Calculated properties

r2SCAN+rVV10 run on Pnma Co2Si(100) on P21/m HfSe3(001), fit 2 finished: minimum atom–atom distance between film and substrate = 2.25 angstrom, interface dipole (ID) = -0.850 eV